Calculated properties

Ru2Rh3CoAl6 [Pmmm], -3% uniaxial strain along [001] by PBE => longest Rh–neighbour distance in the first coordination sphere 3.028 Å, mean ε_trans 0.840 %
RhCo11 [Pmm2], biaxially strained by +4.5% in the (100) plane by PBEsol => longest Rh–neighbour distance in the first coordination sphere 2.605 Å, lattice strain Δd/d_0 of the (100) planes -2.926 %